Simulation summary

wurtzite aluminium nitride, pair made of a Ge substitutional on Al and a Si substitutional on Al, charge -1, spin 1/2, about Cs symmetry, nucleus: Al with 4 N at 1.83 to 1.95 Å, 3.24 Å from the atom with the most spin, mean of 2 alike
functional: DD-PBE0 on HSE06 geometries
remark: this charge is never the stable one; the isotropic part lacks core polarization
isotropic component of the aluminum-27 hyperfine interaction: 8.89 MHz
b(²⁷Al) = (A_∥ − A_iso)/2: 0.69 MHz